| Compound | Symmetry | System | Method | Remark | Result |
|---|---|---|---|---|---|
| trigonal Ni$_2$Zn$_2$Ge (10$\bar{1}$0) | P$\bar{3}$m1 | film 13.6 angstroms in thickness | r²SCAN+rVV10 | - | density of states N(E) averaged over approximately E$_F$ ± 0.2 eV 0.441 states/eV per atom |
| orthorhombic LaZn$_4$ (110) | Cmcm | film 5.3 angstroms in thickness | r2SCAN meta-GGA | doubtful | density of states N(E) averaged over approximately E$_F$ ± 0.2 eV 0.502 states/eV per atom |
| tetragonal Y$_5$AgIn$_4$ (101) | P4/mmm | film 10.5 angstroms in thickness | WC+SOC | - | density of states N(E) averaged over approximately E$_F$ ± 0.2 eV 1.000 states/eV per atom |
| monoclinic Ba$_6$O$_5$F (010) | C2/m | film 11.6 angstroms in thickness | HISS | - | density of states N(E) averaged over approximately E$_F$ ± 0.2 eV 0.236 states/eV per atom |
| Sc2Ni3Si | P63/mmc | (10-10) surface, 4.3 Å film | r2SCAN meta-GGA | - | density of states N(E) averaged over approximately E$_F$ ± 0.2 eV 0.523 states/eV per atom |
| orthorhombic YZr$_5$Zn$_6$ (001) | Immm | film 7.1 angstroms in thickness | DFT (PBEsol) | - | density of states N(E) averaged over approximately E$_F$ ± 0.2 eV 1.232 states/eV per atom |
| tetragonal MnFeHfSi$_2$ (100) | I$\bar{4}$m2 | film 7.4 angstroms in thickness | HLE17 | - | density of states N(E) averaged over approximately E$_F$ ± 0.2 eV 0.645 states/eV per atom; electron spin polarization in an energy window around E$_F$ -6.94 %; max. atomic spin moment m$_s$ 3.656 μB |
| Hf2Au3Cu | P4mm | - | r²SCAN+rVV10 | - | density of states N(E) averaged over approximately E$_F$ ± 0.2 eV 0.462 states/eV per atom |
| trigonal SrCaAu$_2$Sn$_2$ (11$\bar{2}$0) | P$\bar{3}$m1 | film 4.8 angstroms in thickness | HSE12s | - | density of states N(E) averaged over approximately E$_F$ ± 0.2 eV 0.321 states/eV per atom |
| alpha-RuI$_3$ | R$\bar{3}$ | sheet, 5 ML | r²SCAN+rVV10+SOC | - | density of states N(E) averaged over approximately E$_F$ ± 0.2 eV 1.018 states/eV per atom |
| tetragonal Sc$_2$CoIn (110) | P4/mmm | film 8.9 angstroms in thickness | DFT (PBEsol) | - | density of states N(E) averaged over approximately E$_F$ ± 0.2 eV 0.823 states/eV per atom; max. atomic spin moment m$_s$ 0.074 μB |
| MgZn2-type YbCd$_2$ (10$\bar{1}$0) | - | film 15.4 angstroms in thickness | DFT (PBEsol) | - | density of states N(E) averaged over approximately E$_F$ ± 0.2 eV 1.727 states/eV per atom |
| tetragonal MoCuAl$_4$ (101) | P4/mmm | film 6.7 angstroms in thickness | r²SCAN+SOC | doubtful: the cells may differ in a second way, such as a distortion that only some of them made, so their differences needn't come from the stated change | density of states N(E) averaged over approximately E$_F$ ± 0.2 eV 0.514 states/eV per atom |
| Hf$_3$RhPd$_2$Al$_3$ | - | (10-10) film, thickness ≈ 12 Å, indices referred to the ordered cell, Ag substituted for the outermost Pd | HISS | - | density of states N(E) averaged over approximately E$_F$ ± 0.2 eV 0.436 states/eV per atom |
| tetragonal Sc$_4$NbCo$_5$ (101) | P4/mmm | film 12.1 angstroms in thickness | HSE06 hybrid DFT | - | density of states N(E) averaged over approximately E$_F$ ± 0.2 eV 0.344 states/eV per atom; electron spin polarization in an energy window around E$_F$ 15.59 %; max. atomic spin moment m$_s$ 2.202 μB |
| orthorhombic ScCu$_2$Si (001) | Cmcm | film 6.3 angstroms in thickness | WC | - | density of states N(E) averaged over approximately E$_F$ ± 0.2 eV 0.606 states/eV per atom |
| Rh2Pd | I4/mmm | (100) surface, 6.7 Å film | BLYP | - | density of states N(E) averaged over approximately E$_F$ ± 0.2 eV 2.118 states/eV per atom |
| tetragonal Rh$_3$Ga (100) | I4/mmm | film 7.7 angstroms in thickness | DFT (PBEsol) | - | density of states N(E) averaged over approximately E$_F$ ± 0.2 eV 1.129 states/eV per atom |
| cubic AgAl | Fd$\bar{3}$m | - | HSE06 hybrid DFT | - | density of states N(E) averaged over approximately E$_F$ ± 0.2 eV 0.254 states/eV per atom |
| orthorhombic Hf$_5$Ga (010) | Cmmm | film 13.1 angstroms in thickness | DFT (PBEsol) | - | density of states N(E) averaged over approximately E$_F$ ± 0.2 eV 1.447 states/eV per atom |
| monoclinic Ba$_3$Ag$_4$Sn$_2$ (110) | C2/m | film 8.9 angstroms in thickness | MS-PBEl | - | density of states N(E) averaged over approximately E$_F$ ± 0.2 eV 0.761 states/eV per atom |
| tetragonal PdAuSn (110) | I4mm | film 12.5 angstroms in thickness | r²SCAN+SOC | - | density of states N(E) averaged over approximately E$_F$ ± 0.2 eV 0.291 states/eV per atom |
| Nb2MoGa2 | P4/mbm | (101) surface, 9.3 Å film | HSE06 hybrid DFT | - | density of states N(E) averaged over approximately E$_F$ ± 0.2 eV 0.468 states/eV per atom |
| trigonal Nb$_3$Br$_8$ | P$\bar{3}$m1 | sheet, 1L | DFT-LDA | - | density of states N(E) averaged over approximately E$_F$ ± 0.2 eV 0.506 states/eV per atom |